Computed values

1. interstitial O at the coincidence interface of tetragonal MoSi2(110) with Ti-terminated TiN(111), area per solute 0.71 nm², supercell with 4:9 surface cells, rotation angle 0.1°, in-plane strains in TiN of 0.9% and 0.6%: r2SCAN (remark: not checked against measurements; an idealized interface, with no sites tried inside the TiN) E_seg,min (bulk interstitial reference in MoSi2, negative = bound) -3.95 eV